r2SCAN meta-GGA predicts that ZrNiSb (Pnma) has a mean screening shift of Ni 2p3/2 of -0.05 eV. r2SCAN meta-GGA gives breithauptite (NiSb) a mean screening shift of Ni 2p3/2 of -0.11 eV.